Simulation summary

With DD-PBE0 on HSE06 geometries, we obtain for interstitial Ti in β-Si3N4 in P63/m (charge 0, spin 1, about Ci symmetry, nucleus: Si with 4 N at 1.72 to 1.75 Å, 2.8 Å from the atom with the most spin, mean of 2 alike) (remark: this charge is never the stable one; the isotropic part lacks core polarization) an isotropic hyperfine interaction with the ²⁹Si nucleus of -0.56 MHz and an anisotropic ²⁹Si hyperfine constant b (A∥ = a + 2b) of -1.17 MHz.

Calculations on gaseous C2F5CH=CH2 (name: 3,3,4,4,4-pentafluoro-1-butene) with PBE0-D3(BJ)//ωB97X-D3(BJ) (remark: not checked against measurements; the ion is at best metastable; a dipole-bound anion wouldn't show in this basis) yield an adiabatic electron affinity (anion optimises to a greatly stretched structure) of -0.05 eV.

With r²SCAN with HSE06 band edges, we obtain for W on Si's site in zinc-blende GeSi in F-43m (remark: spin-orbit coupling matters here, and is left out; less sure for a partly filled d or f shell; a charge may not be stable) a (0/1-) acceptor level above the valence band of 1.05 eV and a (0/1-) acceptor level below the conduction band of 0.04 eV.

With transition-state theory on HSE06-D3(BJ)//r²SCAN+rVV10, we obtain for the reaction O-H* + IMe → O* and (IMe·H)* (IMe = 1,3-dimethylimidazol-2-ylidene) on methylated amorphous SiO2 as a model for SiOCH, with 2.8 Si–CH3 nm⁻² and 1.4 OH nm⁻² (1.45 nm² supercell, gas pressure 10 Pa) (remark: r2SCAN+rVV10 missed its lab check on sticking probabilities; one patch of a glass that a learned potential made; the slab may have a lower form) a log10(k_rev/s⁻¹) at 250 °C of 12.9 and a log10(r_fwd / s⁻¹) per site at 250 °C, reverse reaction neglected of 4.4.

With B3LYP-D4/C-PCM with 12 explicit outer waters, we obtain for [Pt(C2H7NO)(H2O)2]²⁺(aq) (square planar, singlet, ligand bound by 1 alcohol OH and 1 amine N, protonated at coordinated alcohol O; ligand, in any protonation state: ethanolamine) a mean Pt–N_amine distance of 2.033 angstrom, a mean bond length from Pt to the ligand's alcohol OH of 2.045 Å, a ⟨r(Pt–OH2)⟩ of 2.060 angstrom, a number of solute–outer water hydrogen bonds with the solute as donor of 7 and a number of H-bonds accepted by the solute from the outer waters of 1.

Calculations on the reaction RuCp(CO)2* → Ru(CO)2* + (Cp)* on Ru(10-15) with r²SCAN+rVV10//rev-vdW-DF2 (remark: the same calculation in rev-vdW-DF2 missed its lab check) yield an Ea from the adsorbed reactant of 0.38 eV.

Calculations on gaseous MnO2F⁻ (quartet, anion of: fluorodioxomanganese) with ωB97X-D3(BJ) (remark: a ground state's spin is unsure) yield a charge on the Mn atom from Hirshfeld population analysis (HPA) of 0.36 e, a Hirshfeld charge on each O atom of -0.50 e, a charge on the F atom from Hirshfeld population analysis (HPA) of -0.36 e, a Hirshfeld spin population on the Mn atom of 2.78, a Hirshfeld spin population on each O atom of 0.08 and a Hirshfeld spin population on the F atom of 0.05.

With r2SCAN meta-GGA, we obtain for layered hexagonal (held flat) GaN with Hf on 12.5% of the cation sites and compensating vacancies on 4.17% of the cation sites (stress-free, one quasi-random Ga40Hf6N48 cell) (remark: not checked against measurements) an energy referenced to the wurtzite polymorph of 312.0 meV per formula unit.

With DFT (PBEsol), we obtain for Cu3Au-type ZrIr3 (remark: not checked against measurements) a ballistic conductance per unit area across the (001) plane of 0.973 ×10¹⁵ S/m², a ballistic conductance per unit area across the (110) plane of 0.946 ×10¹⁵ S/m², a ballistic conductance per unit area across the (111) plane of 0.952 ×10¹⁵ S/m² and a direction-averaged specific Sharvin conductance of 0.958 ×10¹⁵ S/m².

With PBE0-D3(BJ) on r²SCAN+rVV10 geometries, we obtain for one He atom in organosilicate glass (SiCOH) with one methyl group to each Si (modelled as Si22C22O33H66) (at one cell's bottleneck, in a ring of 14 Si and 14 O atoms, centred 1.59 Å from the nearest atom of the undisturbed glass, closest contact He to H 2.17 Å) (remark: not checked against measurements; the glass is a bond-switching model) an activation energy for permeation, from the gas phase to the top of the easiest path through the glass of 0.22 eV and a diffusion barrier (highest point on the lowest-barrier path through the glass, relative to the lowest-energy site) of 0.25 eV.

With HSE06 on r²SCAN+rVV10 geometries, we obtain for polar Pca2₁ ZrO2 containing Mg on 3.12% of cation sites together with compensating O-site vacancies on 1.56% of O sites (epitaxially strained to the (111) plane of the polar phase at -2% biaxial strain, in its own lowest-energy orientation, single Zr31MgO63 SQS) (remark: not checked against measurements) a highest occupied energy level vs. that of the ferroelectric Pca2_1 film, aligned on the anions of 0.00 eV and a CBM relative to the polar Pca21 film's CBM, anion-aligned of 0.00 eV.

Calculations on the gas-phase dissociative electron attachment e⁻ + SiEt(OMe)3 → Si(OMe)3⁻ + C2H5 with ωB97M-V//ωB97X-D3(BJ) (remark: not checked against measurements) yield a reaction threshold energy from thermochemistry at 0 K of 2.50 eV.

With B2GP-PLYP-D3(BJ)//ωB97X-D3(BJ), we obtain for the gas-phase ion-pair formation e⁻ + ZnEt(iPr) → ZnEt⁻ + iPr⁺ + e⁻ (remark: not checked against measurements) a reaction threshold energy from thermochemistry at 0 K of 9.15 eV.

Calculations on Si on Sn's site in α-SnO in P4/nmm (in the growth that favours it most, with chemical potentials relative to the elements of -3.29 eV for Si and 0 eV for Sn) with r²SCAN+rVV10 with HSE06 band edges (remark: an unsure finite-size correction; not checked against measurements) yield an energy of formation for net charge +2 with the electron chemical potential at the VBM of 3.27 eV, an energy of formation for net charge +1 with the electron chemical potential at the VBM of 3.21 eV and a formation energy for EF in the middle of the band gap of 3.34 eV.

Calculations on the reaction [C2H5O]* + RuCp2 → C5H5* + [C2H5O]Ru(C5H5) (RuCp2 = bis(cyclopentadienyl)ruthenium) at a full inhibitor layer of ethanol (bound by EtOH → C2H5O* + ½ H2; 6.7 per nm²), less one molecule per cell, on bare TiN(100) surface (simulation cell cross-section 1.78 nm²) with rev-vdW-DF2//r²SCAN+rVV10 (remark: not checked against measurements; a lower path may exist; from a constrained structure, not a true saddle; its electronic state is in doubt) yield a ΔE‡ (from the adsorbed state) of 4.85 eV.

With LAK on r²SCAN geometries, we obtain for a Zn atom (bonded to 4 O at 1.89 to 2.06 Å) in a-InGaZnO (In:Ga:Zn = 3:1:2) (non-defective cell, melt-quench realization 1) (remark: such values missed their lab check; a learned potential made the glass) a nuclear quadrupole coupling constant C_Q of ⁶⁷Zn of -13.8 MHz.